Crystal, Space group, Theory, Wavelength of the dip in reflectivity [nm], dip reflectivity R_dip [%]
Ir2PdSn4, No. 166, DFT (r2SCAN), 490, 47
Pd6ZnAl, No. 65, DFT (r2SCAN), 650, 56
Ba3Pd2Sb4, C2/m, r²SCAN+rVV10, 520, 39
La8RhIr3Au4, No. 166, DFT (r2SCAN), 490, 39
Sc2PdZn6, No. 12, DFT (r2SCAN), 420, 46
CaLa2ScBi4, No. 10, r²SCAN+rVV10, 600, 31
KEuPd4, No. 216, DFT (r2SCAN), 580, 49
Ta6NbAl, No. 65, DFT (r2SCAN), 400, 46
LaYZnIn, No. 216, DFT (r2SCAN), 550, 54
AgV4S8, No. 216, DFT (r2SCAN), 560, 24
Zr2GaN, No. 194, DFT (r2SCAN), 630, 52
TiPt2Zn, I4/mmm, DFT (r2SCAN), 740, 49
ScPdAgGa, No. 216, DFT (r2SCAN), 480, 33
BaCaMg2, No. 123, DFT (r2SCAN), 410, 52
La6Mg23S, Fm-3m, DFT (r2SCAN), 460, 57
Ag5ZnAl6, No. 12, DFT (r2SCAN), 490, 70
Ca12Cu6In, No. 204, DFT (r2SCAN), 660, 61
Cu5InGe, P4/mmm, DFT (r2SCAN), 400, 42
La2MgSi3, Fmmm, DFT (r2SCAN), 500, 40
CaMgInGa, No. 216, DFT (r2SCAN), 420, 42
LaYC, No. 59, r²SCAN+rVV10, 740, 39
HoMoC2, Pnma, DFT (r2SCAN), 490, 45
PrCd2, P6/mmm, DFT (r2SCAN), 510, 49
TiPd4Sn, No. 12, DFT (r2SCAN), 650, 53
La2Ni3AgAs4, P-4m2, DFT (r2SCAN), 400, 40
Sc4RuGa3, Pmm2, DFT (r2SCAN), 470, 44
Ag2Zn4Al, No. 166, DFT (r2SCAN), 440, 81
Sc4Ni2ZnGa, R-3m, DFT (r2SCAN), 720, 33
Sc4SnTe4, No. 12, r²SCAN+rVV10, 550, 37
CaY2Zn3, No. 123, DFT (r2SCAN), 530, 45
Zr3Zn3C, No. 227, DFT (r2SCAN), 440, 39
WFe2Be, No. 225, DFT (r2SCAN), 460, 51